Calculated properties

According to MS0, Mn2N [Pnnm, No. 58] ((001)-plane biaxial strain: -1%) has a density of states within about 0.2 eV of the Fermi energy of 0.504 states/eV per atom, a degree of spin polarisation around E_F of -14.80 %, a largest local spin magnetic moment μ_spin of 2.390 μ_B, an energy relative to the unstrained structure of 3.666 meV per atom and a ⟨σ_∥⟩ (tension positive) of -4.016 GPa. When unstrained Mn2N (orthorhombic, Pbcn) is measured, the ordered moment is 1.6 μB (for Mn, 120 K).
At the r²SCAN level, Sr2ZrSnO6 [Pmm2] (remark: doubtful) shows a cell volume per atom of 13.9 Å3/atom.